Compound	Space group	System	Method	Remark	Result
NbTa2W5	P-4m2	-	PBEsol+SOC	-	near-Fermi-level density of states (DOS, window half-width ≈ 0.2 eV) 0.466 states/eV per atom
IrMoPtTa	Pmmm	-	r²SCAN+SOC	-	near-Fermi-level density of states (DOS, window half-width ≈ 0.2 eV) 0.462 states/eV per atom; average electron speed at the Fermi level 6.489 10⁵ m/s
Pt3Mg	Pm-3m	-	AM05	doubtful	near-Fermi-level density of states (DOS, window half-width ≈ 0.2 eV) 0.911 states/eV per atom; average electron speed at the Fermi level 4.121 10⁵ m/s
Al2CuW3	P2/m	-	HSE06	-	near-Fermi-level density of states (DOS, window half-width ≈ 0.2 eV) 0.434 states/eV per atom
CSScY	R3m	-	optB88-vdW	-	near-Fermi-level density of states (DOS, window half-width ≈ 0.2 eV) 0.049 states/eV per atom
OTa	R-3m	-	PBEsol	-	near-Fermi-level density of states (DOS, window half-width ≈ 0.2 eV) 0.424 states/eV per atom; average electron speed at the Fermi level 7.858 10⁵ m/s
MoNiO3	R-3	+2% biaxial strain in the (0001) plane, other dimensions held	r2SCAN	-	near-Fermi-level density of states (DOS, window half-width ≈ 0.2 eV) 0.366 states/eV per atom; spin polarization ratio near the Fermi energy 57.46 %; largest single-site spin moment (m_max) 1.517 μ_B; strain energy per atom 11.11 meV per atom; half-trace of the in-plane stress tensor (compression negative) 8.166 GPa
AuPdTi	I4mm	-0.5% biaxial strain in the (110) plane	HSE06	-	near-Fermi-level density of states (DOS, window half-width ≈ 0.2 eV) 0.334 states/eV per atom; average electron speed at the Fermi level 5.280 10⁵ m/s; strain energy per atom 0.913 meV per atom; half-trace of the in-plane stress tensor (compression negative) -1.870 GPa
ZrTa2W3	P2/m	-	r²SCAN+SOC	-	near-Fermi-level density of states (DOS, window half-width ≈ 0.2 eV) 0.971 states/eV per atom
TaRuNi4	F-43m	-	LDA	doubtful: the average over energy may be far from the value at the Fermi level itself, and can even change the other way	near-Fermi-level density of states (DOS, window half-width ≈ 0.2 eV) 1.190 states/eV per atom
NbRu2Pt	P4/mmm	-	LAK	-	near-Fermi-level density of states (DOS, window half-width ≈ 0.2 eV) 0.713 states/eV per atom; average electron speed at the Fermi level 4.848 10⁵ m/s
CaNPt	P4/mmm	-	r²SCAN-L	-	near-Fermi-level density of states (DOS, window half-width ≈ 0.2 eV) 0.354 states/eV per atom; average electron speed at the Fermi level 7.166 10⁵ m/s